Calculated properties

Sc2SiO5 (scandium oxyorthosilicate) [C2/c, #15], (1 0 0) surface | band alignment (HSE06, as a correction to r2SCAN) (remark: about 0.4 eV more on a face of like energy) | HSE06 valence band offset (hole barrier) from InP 2.10 eV | HSE06 limiting barrier height from InP at the most stable surface 2.10 eV
La3O6V [Cmc2_1, #36], (1 1 0) surface | band alignment (HSE06, as a correction to r2SCAN) (remark: about 0.8 eV more on a face of like energy) | HSE06 valence band offset (hole barrier) from InP -2.47 eV | HSE06 limiting barrier height from InP at the most stable surface -2.47 eV
O5Sc2Sn [C2/c, #15], (3 1 0) surface | band alignment (HSE06, as a correction to r2SCAN) (remark: about 0.5 eV less on a face of like energy) | HSE06 valence band offset (hole barrier) from InP 1.92 eV